First-principles data

Ta4RuCo7 [P2/m], +1.2% biaxial strain in the (001) plane by PBEsol => density of states within about 0.4 eV of the Fermi level 1.409 states/eV per atom, spin polarisation near the Fermi level -9.68 %, largest spin moment on one atom 0.443 μB, energy relative to the unstrained cell 4.286 meV/atom, mean in-plane stress, positive in tension 4.810 GPa
MgCdSSe [R3m], +0.75% uniaxial strain along [0001] by MACE-MPA-0 (machine-learned potential) => energy relative to the unstrained cell 0.290 meV/atom, uniaxial stress, positive in tension 0.463 GPa
triclinic C5H13N3O3 [P-1, triclinic], (001) plane strained biaxially by -2% by LDA => computed band gap 3.6 eV
orthorhombic GaAl4As4Sb [Imm2, orthorhombic], (001) plane strained biaxially by +0.75% by r2SCAN => electron effective mass 0.18 electron masses
orthorhombic Ti2SiGe [Pmmm, orthorhombic], [001], [100] shear strain component = +1.5% by vdW-DF-cx => density of states within about 0.2 eV of the Fermi level 0.590 states/eV per atom, mean Fermi velocity 3.670 10⁵ m/s, energy relative to the unstrained cell 0.663 meV/atom, shear stress 0.941 GPa
monoclinic CdSbO2F [P21/m, monoclinic], ε_[010] = -2%, uniaxial by HSE06+D3 => lattice constant a 5.456 Å, lattice constant b 3.852 Å, lattice constant c 7.558 Å, density 6.024 g/cm³, mean distance to the nearest neighbour 2.066 Å, shortest distance from O to its first shell of neighbours 1.962 Å
orthorhombic Co3Zn2B2 [Cmmm, orthorhombic] by r2SCAN (remark: doubtful) => shear modulus (Hill average) 88.64 GPa, Young's modulus (Hill average) 227.7 GPa, Poisson's ratio (Hill average) 0.284, longitudinal speed of sound in a polycrystal 6.109 km/s, transverse speed of sound in a polycrystal 3.354 km/s, elastic Debye temperature 518.2 K
PbGeAs2 [Fdd2] by PET-OMat-S (machine-learned potential) (remark: doubtful: it relaxed to a cell whose proportions differ from the given one's by over 8%) => formation energy 0.0 eV per atom
Ca2Ru3O8 [C2/m] by r2SCAN (remark: doubtful: the run may have ended in a false, metastable or unconverged electronic or spin state) => lowest optical phonon at the zone centre (negative if imaginary) -839.9 cm⁻¹
cubic Ca6CrSO7 [F-43m, cubic] by CHGNet 0.3.0 (machine-learned potential) => longitudinal speed of sound in a polycrystal 6.454 km/s, transverse speed of sound in a polycrystal 3.548 km/s, elastic Debye temperature 470.1 K
rhombohedral NbWCo9Cu [R3m, rhombohedral] by LDA => density of states within about 0.4 eV of the Fermi level 1.238 states/eV per atom, spin polarisation near the Fermi level -39.82 %, largest spin moment on one atom 1.255 μB
trigonal Al2Ga2N3As [P3m1, trigonal], ε_[0001] = -3.6%, uniaxial by HSE06 => computed band gap 0.0 eV
rhombohedral Y3Pd2Al7 [R-3m, rhombohedral] by MACE-MPA-0 (machine-learned potential) => formation energy -0.7 eV per atom
orthorhombic SrNiPdGeSi [Pma2, orthorhombic] by r2SCAN => volume 18 Å³ per atom
CaCoRh4P2 [Immm], on the lattice of SrCoRh4P2 by PBEsol => mean distance to the nearest neighbour 2.352 Å, mean distance from the Ca site to its 24 nearest neighbours 3.405 Å
PtCuGaAl [F-43m] by SCAN => formation energy -0.6 eV per atom